Simulation summary

compound; case; method; remark; Bader charge of Ni (ground state) [e]; Bader charge of Ni (with the core hole, counting its charge) [e]
clean NiSi(010) surface (indexed in Pnma with b as the shortest axis); "surface Ni atom (bonded to 6 Si, and to Ru of the adsorbate; 1.2 Å below the adsorbate-free surface's top heavy atom) beside intact adsorbed RuO4, adsorbed at an areal density of 0.89/nm²"; r²SCAN on r²SCAN+rVV10 geometries; "the thin slab distorts; the surface is metastable, as it has a lower form; partly dissociated, with a bond stretched by over 18%; at best metastable, as a reacted form is lower"; -0.37; 0.00
bare, unpassivated (110) NiAl; "surface Ni atom (bonded to 6 Al and 4 Ni, and to Ta of the adsorbate; 0.1 Å below the adsorbate-free surface's top heavy atom) beside intact adsorbed TaCl5, adsorbed at an areal density of 1.08/nm²"; r²SCAN on r²SCAN+rVV10 geometries; -; -2.12; -1.45